DFT results

r²SCAN gives a (110)-oriented surface of cubic aluminum nitride [F4̄3m] (slab thickness = 7.7 Å) (remark: doubtful: it includes the strain energy of another functional's geometry) a surface energy σ of 2.53 J/m2.